hydroxylated α-Al2O3(1-102), with 4.1 terminal OH and 4.1 bridging OH per nm², C atom (in C2H6Al; bonded to 3 H and Al) of reacted AlMe3 (split into C2H6Al (on Al and O) and CH3 (on Al)), coverage 0.82 per nm² / r2SCAN ΔSCF on r2SCAN+rVV10 geometries (remark: its lab check passed, but had no case like this; other products may be lower) / core-level C 1s binding energy (from the vacuum level of the adsorbate-free surface, calibrated to one measured line): 288.46 eV
α-cristobalite SiO2(101) surface with 2.4 OSi(CH3)3 and 2.4 OH groups per nm², C atom (in a molecule with no bond to the surface; bonded to N and 3 C; one of 2 alike) of intact adsorbed Mo(NtBu)2(NMe2)2, at a coverage of 0.61/nm² / HSE06 ΔSCF on r2SCAN+rVV10 geometries (remark: its lab check passed, but had no case like this; one of several forms of this termination) / core-level C 1s binding energy (from the vacuum level of the adsorbate-free surface, calibrated to one measured line): 290.40 eV